Within DFT-PBEsol, K substituting for Sr (16-fold site) in Sr5Ga9 [R-3m] (1 in 10) is found to have a density of states N(E) averaged over approximately E_F ± 0.4 eV of 0.413 states/eV per atom.
cubic rhodium tin antimonide (Rh6SnSb) [Fm-3m] was studied in DFT-r2SCAN, where its density of states N(E) averaged over approximately E_F ± 0.4 eV equals 0.892 states/eV per atom.
Within DFT-HSE06, a Hf_V center (6-fold site) in hexagonal intermetallic NbV2 [P6_3/mmc] (1 of 24 replaced) is found to have a density of states N(E) averaged over approximately E_F ± 0.4 eV of 0.772 states/eV per atom.
Nb2VO6 [P42/mnm] was studied in DFT-PBEsol (remark: not the ground state), where its density of states N(E) averaged over approximately E_F ± 0.4 eV equals 0.490 states/eV per atom, its spin polarisation of the electronic states near the Fermi level equals 31.35 % and its highest spin magnetic moment among all atomic sites equals 1.553 Bohr magnetons.